Calculated properties

1. gallium oxide [#12], isostructural with β-Ga2O3, cell edges b < c < a, β = 104°, stretched by the same strain in all directions within (100), free to relax perpendicular to that plane: PBEsol average biaxial true stress at 0.8% equibiaxial strain 1.82 GPa, average biaxial true stress at 2% equibiaxial strain 4.45 GPa, average biaxial true stress at 4% equibiaxial strain 8.54 GPa, average biaxial true stress at 6% equibiaxial strain 12.1 GPa
2. titanium disilicide [#70], C54 structure, axes b < a < c, in biaxial tension in (100), equal strains in the plane, free along its normal: PBEsol (remark: past the first instability in r2SCAN) average biaxial true stress at 10% equibiaxial strain 26.1 GPa, average biaxial true stress at 12% equibiaxial strain 27.3 GPa, average biaxial true stress at 14% equibiaxial strain 27.2 GPa, average biaxial true stress at 16% equibiaxial strain 21.1 GPa
3. tungsten disilicide [#139], C11b phase, (001) equibiaxial tensile strain, relaxed along the plane normal: r2SCAN average biaxial true stress at 0.8% equibiaxial strain 4.16 GPa, average biaxial true stress at 2% equibiaxial strain 9.91 GPa, average biaxial true stress at 4% equibiaxial strain 18.1 GPa, average biaxial true stress at 6% equibiaxial strain 24.8 GPa, average biaxial true stress at 8% equibiaxial strain 29.9 GPa, average biaxial true stress at 10% equibiaxial strain 33.8 GPa
4. SiO2 [P3121], α-quartz structure, in biaxial tension in (10-10), equal strains in the plane, free along its normal: PBEsol average biaxial true stress at 5.2% equibiaxial strain 5.50 GPa, average biaxial true stress at 5.5% equibiaxial strain 5.99 GPa, average biaxial true stress at 6% equibiaxial strain 7.00 GPa, average biaxial true stress at 8% equibiaxial strain 10.9 GPa, average biaxial true stress at 10% equibiaxial strain 14.7 GPa, average biaxial true stress at 12% equibiaxial strain 18.4 GPa
5. Ir [Fm-3m], in biaxial tension in (100), equal strains in the plane, free along its normal: r2SCAN average biaxial true stress at 0.8% equibiaxial strain 5.27 GPa, average biaxial true stress at 2% equibiaxial strain 12.5 GPa, average biaxial true stress at 4% equibiaxial strain 22.4 GPa, average biaxial true stress at 6% equibiaxial strain 30.0 GPa
6. gallium nitride [#186], wurtzite, equibiaxial tensile strain in the (11-20) plane, out-of-plane stress relaxed: PBEsol average biaxial true stress at 12% equibiaxial strain 31.6 GPa
7. alumina [#167], corundum lattice, balanced biaxial tensile strain parallel to (10-10), unconstrained out of plane: r2SCAN (remark: past the first instability in r2SCAN) average biaxial true stress at 9.4% equibiaxial strain 34.3 GPa, average biaxial true stress at 9.8% equibiaxial strain 34.5 GPa, average biaxial true stress at 10% equibiaxial strain 34.6 GPa, average biaxial true stress at 10.2% equibiaxial strain 34.1 GPa, average biaxial true stress at 10.5% equibiaxial strain 30.1 GPa, average biaxial true stress at 11% equibiaxial strain 21.5 GPa
8. rhodium [#225], biaxial tension, εxx = εyy, σzz = 0, z ⊥ (100): r2SCAN (remark: run without spin, though a magnetic state lies lower at the highest stress; past the first instability in r2SCAN) average biaxial true stress at 8% equibiaxial strain 22.8 GPa, average biaxial true stress at 9.3% equibiaxial strain 23.5 GPa, average biaxial true stress at 10% equibiaxial strain 23.4 GPa, average biaxial true stress at 10.5% equibiaxial strain 22.9 GPa, average biaxial true stress at 11% equibiaxial strain 22.2 GPa, average biaxial true stress at 12% equibiaxial strain 18.8 GPa
9. germanium [#227], biaxial tension, εxx = εyy, σzz = 0, z ⊥ (100): PBEsol average biaxial true stress at 12% equibiaxial strain 8.24 GPa, average biaxial true stress at 14% equibiaxial strain 8.34 GPa, average biaxial true stress at 15% equibiaxial strain 8.36 GPa, average biaxial true stress at 15.3% equibiaxial strain 8.37 GPa, average biaxial true stress at 15.5% equibiaxial strain 8.33 GPa, average biaxial true stress at 15.8% equibiaxial strain 8.17 GPa
10. aluminum [#225], biaxial tension, εxx = εyy, σzz = 0, z ⊥ (110): r2SCAN (remark: past the first instability in r2SCAN) average biaxial true stress at 14% equibiaxial strain 12.2 GPa, average biaxial true stress at 16% equibiaxial strain 12.5 GPa, average biaxial true stress at 18% equibiaxial strain 12.6 GPa, average biaxial true stress at 20% equibiaxial strain 12.6 GPa, average biaxial true stress at 22% equibiaxial strain 12.4 GPa
11. molybdenum disilicide [#139], C11b phase, (110) equibiaxial tensile strain, relaxed along the plane normal: PBEsol (remark: past the first instability in r2SCAN) average biaxial true stress at 10% equibiaxial strain 31.6 GPa, average biaxial true stress at 12% equibiaxial strain 33.5 GPa, average biaxial true stress at 14% equibiaxial strain 34.5 GPa, average biaxial true stress at 16% equibiaxial strain 34.2 GPa, average biaxial true stress at 18% equibiaxial strain 32.4 GPa
12. tantalum nitride [#187], WC-type, equibiaxial tensile strain in the (10-10) plane, relaxed along the plane normal: PBEsol average biaxial true stress at 12% equibiaxial strain 56.5 GPa, average biaxial true stress at 14% equibiaxial strain 58.8 GPa, average biaxial true stress at 16% equibiaxial strain 59.1 GPa, average biaxial true stress at 18% equibiaxial strain 57.1 GPa
13. aluminum nitride [#186], wurtzite, equibiaxial tensile strain in the (11-20) plane, out-of-plane stress relaxed: RPBE average biaxial true stress at 12% equibiaxial strain 33.6 GPa, average biaxial true stress at 14% equibiaxial strain 35.5 GPa, average biaxial true stress at 16% equibiaxial strain 35.9 GPa, average biaxial true stress at 17% equibiaxial strain 35.9 GPa, average biaxial true stress at 18% equibiaxial strain 16.5 GPa
14. NiSi [Pnma], MnP-type structure, axes b < a < c, in biaxial tension in (001), equal strains in the plane, free along its normal: r2SCAN (remark: not well converged with the k-mesh, so an early peak may not be real) average biaxial true stress at 0.8% equibiaxial strain 2.60 GPa, average biaxial true stress at 2% equibiaxial strain 6.10 GPa, average biaxial true stress at 4% equibiaxial strain 10.6 GPa, average biaxial true stress at 6% equibiaxial strain 13.2 GPa, average biaxial true stress at 8% equibiaxial strain 14.9 GPa, average biaxial true stress at 9% equibiaxial strain 16.0 GPa
15. copper [#225], biaxial tension, εxx = εyy, σzz = 0, z ⊥ (111): PBEsol (remark: past the first instability in r2SCAN) average biaxial true stress at 12% equibiaxial strain 16.5 GPa, average biaxial true stress at 14% equibiaxial strain 16.6 GPa, average biaxial true stress at 16% equibiaxial strain 16.4 GPa, average biaxial true stress at 18% equibiaxial strain 15.8 GPa
16. hafnium oxide [#14], baddeleyite phase, a < b < c, β = 100°, equibiaxial tensile strain in the (100) plane, relaxed along the plane normal: r2SCAN average biaxial true stress at 0.8% equibiaxial strain 3.42 GPa, average biaxial true stress at 2% equibiaxial strain 8.22 GPa, average biaxial true stress at 3% equibiaxial strain 11.7 GPa, average biaxial true stress at 4% equibiaxial strain 14.5 GPa, average biaxial true stress at 4.8% equibiaxial strain 15.7 GPa, average biaxial true stress at 5% equibiaxial strain 15.7 GPa
17. cobalt disilicide [#225], CaF2 prototype, biaxial strain εxx = εyy > 0 with σzz = 0, z normal to (110): RPBE (remark: past the first instability in r2SCAN) average biaxial true stress at 6% equibiaxial strain 9.12 GPa, average biaxial true stress at 8% equibiaxial strain 11.4 GPa, average biaxial true stress at 10% equibiaxial strain 14.7 GPa, average biaxial true stress at 12% equibiaxial strain 16.9 GPa, average biaxial true stress at 12.5% equibiaxial strain 17.1 GPa, average biaxial true stress at 13% equibiaxial strain 17.0 GPa
18. Si3N4 [P63/m], β-Si3N4-type structure, in biaxial tension in (11-20), equal strains in the plane, free along its normal: PBEsol (remark: past the peak, where the crystal may have given way; past the first instability in r2SCAN) average biaxial true stress at 16.5% equibiaxial strain 43.3 GPa
19. carbon [#227], biaxial tension, εxx = εyy, σzz = 0, z ⊥ (100): r2SCAN average biaxial true stress at 0.8% equibiaxial strain 9.36 GPa, average biaxial true stress at 2% equibiaxial strain 22.4 GPa, average biaxial true stress at 4% equibiaxial strain 41.5 GPa, average biaxial true stress at 6% equibiaxial strain 57.7 GPa, average biaxial true stress at 8% equibiaxial strain 71.3 GPa, average biaxial true stress at 10% equibiaxial strain 82.6 GPa
20. nickel monoaluminide [#221], biaxial tension, εxx = εyy, σzz = 0, z ⊥ (100): RPBE (remark: past the first instability in r2SCAN) average biaxial true stress at 20% equibiaxial strain 24.5 GPa, average biaxial true stress at 22% equibiaxial strain 25.0 GPa, average biaxial true stress at 24% equibiaxial strain 25.1 GPa, average biaxial true stress at 26% equibiaxial strain 25.0 GPa, average biaxial true stress at 28% equibiaxial strain 24.7 GPa, average biaxial true stress at 30% equibiaxial strain 24.2 GPa
21. titanium nitride [#225], biaxial tension, εxx = εyy, σzz = 0, z ⊥ (100): RPBE average biaxial true stress at 0.8% equibiaxial strain 4.68 GPa, average biaxial true stress at 2% equibiaxial strain 10.7 GPa, average biaxial true stress at 4% equibiaxial strain 18.7 GPa
22. Mo [Im-3m], in biaxial tension in (111), equal strains in the plane, free along its normal: RPBE average biaxial true stress at 0.8% equibiaxial strain 2.97 GPa, average biaxial true stress at 2% equibiaxial strain 7.30 GPa, average biaxial true stress at 4% equibiaxial strain 14.0 GPa
23. ruthenium aluminide [#221], biaxial tension, εxx = εyy, σzz = 0, z ⊥ (100): RPBE average biaxial true stress at 0.8% equibiaxial strain 2.40 GPa, average biaxial true stress at 2% equibiaxial strain 5.81 GPa, average biaxial true stress at 4% equibiaxial strain 11.1 GPa, average biaxial true stress at 6% equibiaxial strain 15.9 GPa, average biaxial true stress at 8% equibiaxial strain 20.0 GPa, average biaxial true stress at 10% equibiaxial strain 23.4 GPa
24. silicon [#227], biaxial tension, εxx = εyy, σzz = 0, z ⊥ (111): PBEsol average biaxial true stress at 12% equibiaxial strain 15.9 GPa, average biaxial true stress at 14% equibiaxial strain 16.9 GPa, average biaxial true stress at 16% equibiaxial strain 17.5 GPa, average biaxial true stress at 18% equibiaxial strain 17.8 GPa, average biaxial true stress at 20% equibiaxial strain 17.9 GPa, average biaxial true stress at 22% equibiaxial strain 17.8 GPa